First-principles data

otherwise H-covered Si(110), reaction Ga(CH3)3(g) → Ga(CH3)2* + CH3* (dissociative adsorption) at two bonded surface atoms (bare Si and bare Si), 1.25 nm² cell by r²SCAN+rVV10 -> bond distance of the new Ga-Si bond in the product state 2.42 angstrom, bond distance of the new C-Si bond in the product state 1.89 angstrom